First-principles data

formula; method; shortest bond from adsorbate Si to surface Ti [Å]; shortest bond from adsorbate Si to surface Si [Å]; shortest bond from adsorbate I to surface Si [Å]; longest Cl-Si bond length within the adsorbate [Å]; Si-I bond length within the adsorbate [Å]
SiCl2I adsorbed on Si-terminated C54-TiSi2(111); rev-vdW-DF2; 2.57; 2.81; 2.95; 2.12; 2.65